Ba2LaRuO6 (R-3), -1% uniaxial strain along [0001]
functional: mBJ
remark: not the ground state
net spin moment: 0.3 μB/atom

GdVO4 (P4/nbm), -1% uniaxial strain along [110]
functional: MGGAC
net spin moment: 1.2 μB/atom

tetragonal VCu₃ (I4/mmm, #139), same cell size and shape as VNi₃
functional: DFT-PBEsol
net spin moment: 0.2 μB/atom

full-Heusler CrCo₂Al
functional: hybrid DFT (HSE06)
net spin moment: 0.8 μB/atom
experimental value: saturation moment per atom 0.325 μB (low temperature compared to Tc, SQUID magnetometry)

cubic MnFe₇ (Fm3̄m, #225), same cell size and shape as MnNi₇
functional: r2SCAN+rVV10
net spin moment: 2.7 μB/atom

Co2PdPt5 (I4/mmm), +2.4% uniaxial strain along [001], other dimensions held
functional: DFT (r2SCAN)
net spin moment: 0.8 μB/atom

cubic IrCoCuAl (F4̄3m, #216)
functional: hybrid DFT (HSE06)
net spin moment: 0.4 μB/atom

hexagonal MoVTe₄ (P6̄m2, #187), -4.5% [11̄00] uniaxial strain
functional: r2SCAN+rVV10
net spin moment: 0.2 μB/atom